double perovskite cesium silver indium bromide, pressure: 3 GPa by PET-MAD-S 1.6 (machine-learned potential) → volume 30.8 Å³ per atom
ordered MoAs0.5P0.5 [P-6m2] by MACE-MPA-0 (machine-learned potential) → volume 14.9 Å³ per atom
intermetallic TiTaNbRu3 [Amm2], ε_biax = -1.2% in the (010) plane by PET-OMAD-S (machine-learned potential) → volume 14.9 Å³ per atom
VNb2CN2 [C2/m], at 8 GPa by SevenNet-l3i5 (machine-learned potential) → volume 10.1 Å³ per atom